Nb2S3Se in #156, biaxial ε∥ = -1%, (0001) plane
functional: GFN1-xTB (tight binding)
density of states within about 0.2 eV of the Fermi level: 1.454 states/eV per atom
energy relative to the unstrained cell: 0.953 meV/atom
mean in-plane stress, positive in tension: -1.189 GPa